Computed values

According to r2SCAN+rVV10, the ligand transfer F* + SiH4 → H* + SiH3F, which hands H to a top Ga atom (originally bonded to 3 F and 2 O) on β-Ga₂O₃(010) slab with a fluorinated surface holding 11.6 F per nm² (surface area of 1.37 nm² per cell) (remark: the surface is metastable, as it has a lower form) has a hydrogen-gallium distance in the transition-state geometry, for the bond that forms of 1.61 Å, a silicon-fluorine distance in the transition-state geometry, for the bond that forms of 1.92 Å, a r(Si-H) at the TS, bond broken of 1.72 Å, a r(F-Ga) at the TS, bond broken of 2.89 Å and a lower bound on ν‡, the imaginary frequency at the saddle point of 213 cm-1.